First-principles data

When the reaction C4H11OSi* + H* → C4H12OSi at a full inhibitor layer of butylsilane (bound by SiH3(nBu) + H* → SiC4H11* + H2; 2.7 per nm²) on a-Al2O3 with an OH site density of 7.2 sites/nm² (cell footprint 1.11 nm²) is calculated with transition-state theory on ωB97M-V//r2SCAN+rVV10 (remark: r2SCAN+rVV10 missed its lab check on layers' densities and losses; one patch of a glass that a learned potential made; the loss may only thin the layer; the reference surface relaxed to a lower form; the slab has a lower form), the common logarithm of the net per-site reaction rate in s⁻¹ at 150 °C, competition from other reactions ignored is -1.2, the common logarithm of the net per-site reaction rate in s⁻¹ at 250 °C, competition from other reactions ignored is 2.7, the common logarithm of the net per-site reaction rate in s⁻¹ at 350 °C, competition from other reactions ignored is 5.4 and the common logarithm of the net per-site reaction rate in s⁻¹ at 450 °C, competition from other reactions ignored is 7.2.
When the reaction Ru(chd)(CO)3 → RuC9H8O3(NH2)* (in which the surface's Si-N bond parts, with what it took from the surface in brackets; Ru(chd)(CO)3 = tricarbonyl(1,3-cyclohexadiene)ruthenium) on a-Si3N4 with 4.3 NH2/nm² and 4.3 NH/nm² (cell footprint 1.16 nm², gas pressure set to 10 Pa) is calculated with transition-state theory on r2SCAN+rVV10 (remark: this method missed its lab check on sticking probabilities; its edge-sharing tetrahedra may be unusually reactive; one patch of a glass that a learned potential made; the product can fall back, so it assumes a further step that takes 1 s; the slab has a lower form; with estimated vibrations), the common logarithm of the net per-site reaction rate in s⁻¹ at 150 °C, competition from other reactions ignored is -14.9, the common logarithm of the net per-site reaction rate in s⁻¹ at 250 °C, competition from other reactions ignored is -12.6, the common logarithm of the net per-site reaction rate in s⁻¹ at 350 °C, competition from other reactions ignored is -11.5 and the common logarithm of the net per-site reaction rate in s⁻¹ at 450 °C, competition from other reactions ignored is -11.9.
We ran transition-state theory on rev-vdW-DF2//r2SCAN+rVV10 on the reaction O-H* + HfCpCl3 → O-HfCl3* + CpH (HfCpCl3 = trichloro(cyclopentadienyl)hafnium) at a full inhibitor layer of (dimethylamino)trimethylsilane (bound by SiMe3(NMe2) + H* → SiC3H9* + C2H7N; 2.5 per nm²) on amorphous HfO2 with 6.7 OH per nm² (1.19 nm² cell, gas at 10 Pa) (remark: not checked against measurements; one patch of a glass that a learned potential made; with estimated vibrations) and found that its common logarithm of the net per-site reaction rate in s⁻¹ at 150 °C, competition from other reactions ignored is -15.5, its common logarithm of the net per-site reaction rate in s⁻¹ at 250 °C, competition from other reactions ignored is -12.9 and its common logarithm of the net per-site reaction rate in s⁻¹ at 350 °C, competition from other reactions ignored is -11.2.
We ran transition-state theory on ωB97M-V//r2SCAN+rVV10 on the reaction Si-H* + aniline → Si-NHPh* + H2 on (101) face of α-cristobalite (SiO2) bearing 4.9 silicon–hydrogen bonds per square nanometer (cell footprint 1.63 nm², gas pressure set to 10 Pa) (remark: r2SCAN+rVV10 missed its lab check on sticking probabilities) and found that its common logarithm of the net per-site reaction rate in s⁻¹ at 150 °C, competition from other reactions ignored is -17.9, its common logarithm of the net per-site reaction rate in s⁻¹ at 250 °C, competition from other reactions ignored is -14.6, its common logarithm of the net per-site reaction rate in s⁻¹ at 350 °C, competition from other reactions ignored is -12.3 and its common logarithm of the net per-site reaction rate in s⁻¹ at 450 °C, competition from other reactions ignored is -10.7.
When the reaction Hf(OiPr)4 → C12H27HfO4* + H* (by C-H scission; Hf(OiPr)4 = tetraisopropoxohafnium) at a full inhibitor layer of (dimethylamino)trimethylsilane (bound by SiMe3(NMe2) → SiC5H14N* + ½ H2; 1.9 per nm²), less one molecule per cell, on bare Ru(0001) (1.57 nm² cell, gas at 10 Pa) is calculated with transition-state theory on r2SCAN+rVV10 (remark: not checked against measurements; assumes that the H is carried off; with estimated vibrations), the common logarithm of the net per-site reaction rate in s⁻¹ at 150 °C, competition from other reactions ignored is 2.6, the common logarithm of the net per-site reaction rate in s⁻¹ at 250 °C, competition from other reactions ignored is 3.9 and the common logarithm of the net per-site reaction rate in s⁻¹ at 350 °C, competition from other reactions ignored is 4.0.
We ran transition-state theory on optB88-vdW//r2SCAN+rVV10 on the reaction HfCl4 → HfCl3* + Cl* at a full inhibitor layer of pyridine (bound by pyridine → C5H4N* + ½ H2; 4.7 per nm²), less one molecule per cell, on bare (110) face of tungsten (cell footprint 1.48 nm², gas pressure set to 10 Pa) (remark: not checked against measurements; a higher saddle may lie on the way; the inhibitors move aside, over an unknown barrier; the product can fall back, so it assumes a further step that takes 1 s; with estimated vibrations) and found that its common logarithm of the net per-site reaction rate in s⁻¹ at 150 °C, competition from other reactions ignored is -16.0, its common logarithm of the net per-site reaction rate in s⁻¹ at 250 °C, competition from other reactions ignored is -12.8 and its common logarithm of the net per-site reaction rate in s⁻¹ at 350 °C, competition from other reactions ignored is -10.7.
We ran transition-state theory on rev-vdW-DF2//r2SCAN+rVV10 on the reaction AlMe3 → C3H8Al* + H* (by C-H scission; AlMe3 = trimethylaluminium) at a full inhibitor layer of acetic acid (bound by AcOH → C2H3O2* + ½ H2; 6.7 per nm²), less one molecule per cell, on bare (111) face of copper (cell footprint 1.48 nm², gas pressure set to 10 Pa) (remark: not checked against measurements; assumes that the H is carried off; the inhibitors move aside, over an unknown barrier; with estimated vibrations) and found that its common logarithm of the net per-site reaction rate in s⁻¹ at 150 °C, competition from other reactions ignored is -8.1, its common logarithm of the net per-site reaction rate in s⁻¹ at 250 °C, competition from other reactions ignored is -6.6 and its common logarithm of the net per-site reaction rate in s⁻¹ at 350 °C, competition from other reactions ignored is -5.6.
When the reaction Mo(PhEt)2 → Mo(PhEt)* + PhEt* (Mo(PhEt)2 = bis(ethylbenzene)molybdenum) at a full inhibitor layer of pyridine (bound by pyridine → C5H4N* + ½ H2; 4.6 per nm²) on bare Mo(110) (1.54 nm² cell, gas at 10 Pa) is calculated with transition-state theory on optB88-vdW//r2SCAN+rVV10 (remark: not checked against measurements; a structure isn't fully relaxed; a surface atom is drawn up, over an unknown barrier; from a constrained structure, not a true saddle; the final products' energy is unknown; with estimated vibrations), the common logarithm of the net per-site reaction rate in s⁻¹ at 150 °C, competition from other reactions ignored is -70.3, the common logarithm of the net per-site reaction rate in s⁻¹ at 250 °C, competition from other reactions ignored is -57.1 and the common logarithm of the net per-site reaction rate in s⁻¹ at 350 °C, competition from other reactions ignored is -48.0.